Calculations on the gas-phase ion-pair formation e⁻ + SH(OEt) → S(OEt)⁺ + H⁻ + e⁻ with PBE0-D3(BJ)//ωB97X-D3(BJ) (remark: not checked against measurements) yield a 0 K thermochemical limit for the reaction of 11.16 eV.
Calculations on the gas-phase dissociative ionization e⁻ + Mo(MeCp)(CO)(NO) → Mo(CO)(NO)⁺ + MeCp + 2 e⁻ with PBE0-D3(BJ)//ωB97X-D3(BJ) (remark: not checked against measurements; the double hybrid and the other functionals disagree) yield a 0 K thermochemical limit for the reaction of 11.55 eV.
Calculations on the gas-phase dissociative electron attachment e⁻ + TaCl3(OH) → TaCl2(OH) + Cl⁻ with ωB97M-V//ωB97X-D3(BJ) (remark: not checked against measurements; a ground state's spin is unsure; spin-contaminated) yield a 0 K thermochemical limit for the reaction of 0.62 eV.
With ωB97M-V//ωB97X-D3(BJ), we obtain for gas-phase negative ion formation via e⁻ + MoO$_3$ → MoO$_2$⁻ + O (remark: not checked against measurements) a 0 K thermochemical limit for the reaction of 3.61 eV.
Calculations on the gas-phase dissociative ionization e⁻ + BMe3 → BMe2 + CH3⁺ + 2 e⁻ with r²SCAN-D4//ωB97X-D3(BJ) (remark: not checked against measurements) yield a 0 K thermochemical limit for the reaction of 14.23 eV.
With B2GP-PLYP-D3(BJ)//ωB97X-D3(BJ), we obtain for the gas-phase DEA reaction e⁻ + AuI → Au⁻ + I (remark: not checked against measurements; includes a large, rough spin-orbit shift) a 0 K thermochemical limit for the reaction of 0.18 eV.
Calculations on dissociative ionization of gaseous Zr(O)H into ZrO + H⁺ + 2 e⁻ by electron impact with ωB97M-V//ωB97X-D3(BJ) (remark: not checked against measurements; a ground state's spin is unsure; spin-contaminated) yield a 0 K thermochemical limit for the reaction of 16.22 eV.
Calculations on the gas-phase ion-pair formation e⁻ + ZnCl(NEtMe) → Zn(NEtMe)⁺ + Cl⁻ + e⁻ with CCSD(T)//ωB97X-D3(BJ) (remark: not checked against measurements) yield a 0 K thermochemical limit for the reaction of 8.47 eV.
With B2GP-PLYP-D3(BJ)//ωB97X-D3(BJ), we obtain for F⁻ formation from gas-phase CoF by electron attachment with loss of atomic Co (remark: not checked against measurements; a ground state's spin is unsure) a 0 K thermochemical limit for the reaction of 0.91 eV.
With CCSD(T)//ωB97X-D3(BJ), we obtain for gas-phase negative ion formation via e⁻ + PH$_2$Br → PH$_2$⁻ + Br (remark: not checked against measurements) a 0 K thermochemical limit for the reaction of 1.44 eV.
With PBE0-D3(BJ)//ωB97X-D3(BJ), we obtain for the gas-phase ion-pair formation e⁻ + AsMe3 → AsMe2⁺ + CH3⁻ + e⁻ (remark: not checked against measurements) a 0 K thermochemical limit for the reaction of 10.62 eV.
Calculations on the gas-phase dissociative ionization e⁻ + YH(NHMe)2 → YH(NHMe)⁺ + NHMe + 2 e⁻ with PBE0-D3(BJ)//ωB97X-D3(BJ) (remark: not checked against measurements) yield a 0 K thermochemical limit for the reaction of 9.40 eV.
Calculations on the loss of Br⁻ from CCl$_2$Br$_2$ on gas-phase electron attachment to leave neutral CCl$_2$Br with r²SCAN-D4//ωB97X-D3(BJ) (remark: not checked against measurements) yield a 0 K thermochemical limit for the reaction of -1.24 eV.
Calculations on the loss of H⁻ from CHFCl on gas-phase electron attachment to leave neutral CFCl with ωB97M-V//ωB97X-D3(BJ) (remark: not checked against measurements) yield a 0 K thermochemical limit for the reaction of 2.39 eV.
With PBE0-D3(BJ)//ωB97X-D3(BJ), we obtain for the gas-phase dissociative ionization e⁻ + MoCp(allyl)(CO) → Mo(allyl)(CO) + Cp⁺ + 2 e⁻ (remark: not checked against measurements; a ground state's spin is unsure) a 0 K thermochemical limit for the reaction of 12.67 eV.
With PBE0-D3(BJ)//ωB97X-D3(BJ), we obtain for gas-phase negative ion formation via e⁻ + NbF$_2$Cl → NbF$_2$⁻ + Cl (remark: not checked against measurements) a 0 K thermochemical limit for the reaction of 3.55 eV.
With ωB97M-V//ωB97X-D3(BJ), we obtain for the gas-phase dissociative ionization e⁻ + SeMe(CF3) → SeMe + CF3⁺ + 2 e⁻ (remark: not checked against measurements) a 0 K thermochemical limit for the reaction of 11.69 eV.
With CCSD(T)//ωB97X-D3(BJ), we obtain for the gas-phase dissociative ionization e⁻ + B(PH3) → B + PH3⁺ + 2 e⁻ (remark: not checked against measurements; a ground state's spin is unsure) a 0 K thermochemical limit for the reaction of 10.19 eV.
Calculations on the gas-phase dissociative ionization e⁻ + HfCp2(NH2)2 → HfCp2(NH2) + NH2⁺ + 2 e⁻ with PBE0-D3(BJ)//ωB97X-D3(BJ) (remark: not checked against measurements) yield a 0 K thermochemical limit for the reaction of 14.66 eV.
Calculations on the gas-phase dissociative ionization e⁻ + Ru(allyl)2(cod) → Ru(allyl)(cod) + allyl⁺ + 2 e⁻ (cod: 1,5-cyclooctadiene) with ωB97M-V//ωB97X-D3(BJ) (remark: not checked against measurements) yield a 0 K thermochemical limit for the reaction of 10.47 eV.
With B2GP-PLYP-D3(BJ)//ωB97X-D3(BJ), we obtain for the gas-phase ion-pair formation e⁻ + 1-C4H8 → C2H5⁺ + C2H3⁻ + e⁻ (parent molecule: 1-butene) (remark: not checked against measurements) a 0 K thermochemical limit for the reaction of 11.66 eV.
With CCSD(T)//ωB97X-D3(BJ), we obtain for the gas-phase dissociative electron attachment e⁻ + tBuF → tBu + F⁻ (parent molecule: tert-butyl fluoride) (remark: not checked against measurements) a 0 K thermochemical limit for the reaction of 1.63 eV.
Calculations on the gas-phase reaction e + SiBr → Si⁺ + Br + 2e with ωB97M-V//ωB97X-D3(BJ) (remark: not checked against measurements) yield a 0 K thermochemical limit for the reaction of 11.62 eV.
With B2GP-PLYP-D3(BJ)//ωB97X-D3(BJ), we obtain for the gas-phase dissociative ionization e⁻ + VO(OMe) → VO + OCH3⁺ (rearranged) + 2 e⁻ (remark: not checked against measurements) a 0 K thermochemical limit for the reaction of 11.17 eV.
Calculations on the gas-phase dissociative ionization e⁻ + SiMe(NHMe) → Si(NHMe) + CH3⁺ + 2 e⁻ with r²SCAN-D4//ωB97X-D3(BJ) (remark: not checked against measurements) yield a 0 K thermochemical limit for the reaction of 13.01 eV.
With r²SCAN-D4//ωB97X-D3(BJ), we obtain for the gas-phase dissociative electron attachment e⁻ + Mo(NtBu)2(OH)2 → Mo(NtBu)2(OH)⁻ + OH (remark: not checked against measurements) a 0 K thermochemical limit for the reaction of 3.27 eV.
With PBE0-D3(BJ)//ωB97X-D3(BJ), we obtain for the gas-phase dissociative ionization e⁻ + NbF5(OH2) → NbF5 + H2O⁺ + 2 e⁻ (remark: not checked against measurements) a 0 K thermochemical limit for the reaction of 13.13 eV.
With B2GP-PLYP-D3(BJ)//ωB97X-D3(BJ), we obtain for gas-phase dissociative attachment (e + FeF$_2$(CO)$_2$ → CO + FeF$_2$(CO)⁻) (remark: not checked against measurements) a 0 K thermochemical limit for the reaction of -0.82 eV.
Calculations on the gas-phase ion-pair formation e⁻ + Bi(OtBu) → Bi⁻ + OtBu⁺ (rearranged) + e⁻ with B2GP-PLYP-D3(BJ)//ωB97X-D3(BJ) (remark: not checked against measurements) yield a 0 K thermochemical limit for the reaction of 7.17 eV.
With PBE0-D3(BJ)//ωB97X-D3(BJ), we obtain for the gas-phase DEA channel Mo(CO)3(NH3) + e⁻ → Mo(CO)3⁻ + NH3 (remark: not checked against measurements) a 0 K thermochemical limit for the reaction of 0.01 eV.
With CCSD(T)//ωB97X-D3(BJ), we obtain for gas-phase dissociative attachment (e + AlH(OH)$_2$ → OH + AlH(OH)⁻) (remark: not checked against measurements) a 0 K thermochemical limit for the reaction of 4.48 eV.
Calculations on the gas-phase dissociative ionization e⁻ + Hf(NMe2)(OH)3 → Hf(NMe2)(OH)2⁺ + OH + 2 e⁻ with B2GP-PLYP-D3(BJ)//ωB97X-D3(BJ) (remark: not checked against measurements) yield a 0 K thermochemical limit for the reaction of 11.58 eV.